ωB97M-V/SMD//B3LYP-D4 with no outer waters gives the [Hf(CH4N2O)(OH)4(H2O)] species in an aqueous medium (octahedral, singlet, ligand bound by 1 carbonyl O; ligand, in any protonation state: urea) a Wiberg bond order from Hf to the ligand's carbonyl O of 0.36, a Hf–OH Wiberg bond index (min) of 0.74, a max. WBI(Hf–OH) of 0.79 and a Wiberg bond index for Hf–O(aqua) of 0.29.